r²SCAN with half a core hole run on low-density non-crystalline InGaZnO₄ (mass density 5.53 g/cm³), O atom (neighbours Ga at 1.86 Å (which has 4 O), In at 2.20 Å (6 O), In at 2.22 Å (5 O), In at 2.29 Å (5 O)), pristine structure from quench run 1, 1 eV line broadening, absolute energy scale set by the measured peak of ZnO (remark: not checked against measurements; a learned potential made the glass) finished: O K-edge σ_abs at peak 1 of 2 = 0.97 Mb, peak absorption cross section at the oxygen K edge (2nd peak out of 2) = 1.01 Mb
r²SCAN with a full core hole run on amorphous mixed oxide of indium, gallium and zinc in the atomic proportions 5:1:6, O atom (neighbours Zn at 1.96 Å (which has 4 O), Zn at 2.06 Å (5 O), Zn at 2.10 Å (5 O), In at 2.15 Å (6 O)), pristine structure from quench run 1, 1 eV line broadening, absolute energy scale set by the measured peak of ZnO (remark: not checked against measurements; a learned potential made the glass) finished: O K-edge σ_abs at peak 1 of 2 = 0.91 Mb, peak absorption cross section at the oxygen K edge (2nd peak out of 2) = 0.87 Mb
r²SCAN with half a core hole run on amorphous In-Ga oxide (In:Ga = 3:1), O atom (neighbours In at 2.08 Å (which has 4 O), In at 2.09 Å (5 O), In at 2.63 Å (6 O); 3.28 Å from the defect) at an O vacancy (charge 0; the missing O was bonded to 3 In and 1 Ga; nearest metals In at 1.9 Å, In at 2.2 Å, In at 2.5 Å, Ga at 3.1 Å and Ga at 3.5 Å), 1 eV broadening, energy scale calibrated to ZnO's measured peak (remark: not checked against measurements; a learned potential made the glass; it may ionize in a larger cell; includes a lasting rearrangement of the glass) finished: O K-edge σ_abs at peak 1 of 2 = 0.81 Mb, peak absorption cross section at the oxygen K edge (2nd peak out of 2) = 0.85 Mb
LAK with a full core hole on r²SCAN geometries run on amorphous Ga₂O₃, O atom (neighbours Ga at 1.82 Å (which has 4 O), Ga at 1.89 Å (4 O), Ga at 2.11 Å (5 O); 2.31 Å from the defect) at an O vacancy (charge +2; the missing O was bonded to 4 Ga; nearest metals Ga at 2.1 Å, Ga at 2.2 Å, Ga at 2.3 Å, Ga at 2.4 Å and Ga at 3.3 Å), smeared by 1 eV, energy axis anchored to the peak position measured for ZnO (remark: not checked against measurements; a learned potential made the glass) finished: O K-edge σ_abs at peak 1 of 3 = 1.31 Mb, peak absorption cross section at the oxygen K edge (2nd peak out of 3) = 0.83 Mb, O K-edge XAS peak height (absolute cross section, 3rd of 3 peaks) = 0.37 Mb
LAK with a full core hole on r²SCAN geometries run on amorphous mixed oxide of indium, gallium and zinc in the atomic proportions 1:1:2, O atom (neighbours Ga at 1.80 Å (which has 4 O), Zn at 1.92 Å (4 O), In at 2.08 Å (5 O)), pristine structure from quench run 2, 1 eV line broadening, absolute energy scale set by the measured peak of ZnO (remark: not checked against measurements; a learned potential made the glass) finished: σ_abs at the only O K-edge peak = 1.25 Mb
r²SCAN with a full core hole run on amorphous mixed oxide of indium, gallium and zinc in the atomic proportions 2:2:1, O atom (neighbours In at 2.07 Å (which has 5 O), In at 2.09 Å (6 O), In at 2.12 Å (6 O)), pristine structure from quench run 2, 1 eV line broadening, absolute energy scale set by the measured peak of ZnO (remark: not checked against measurements; a learned potential made the glass) finished: O K-edge σ_abs at peak 1 of 4 = 0.93 Mb, peak absorption cross section at the oxygen K edge (2nd peak out of 4) = 0.75 Mb, O K-edge XAS peak height (absolute cross section, 3rd of 4 peaks) = 0.69 Mb, σ_abs at the 4th of 4 O K-edge maxima = 0.35 Mb
LAK with a full core hole on r²SCAN geometries run on amorphous In-Ga-Zn oxide (In:Ga:Zn = 3:1:1), O atom (neighbours Ga at 1.94 Å (which has 4 O), In at 2.07 Å (4 O), In at 2.19 Å (6 O), In at 2.30 Å (6 O)), defect-free, quenched sample 2, 1 eV broadening, energy scale calibrated to ZnO's measured peak (remark: not checked against measurements; a learned potential made the glass) finished: O K-edge σ_abs at peak 1 of 2 = 1.00 Mb, peak absorption cross section at the oxygen K edge (2nd peak out of 2) = 0.84 Mb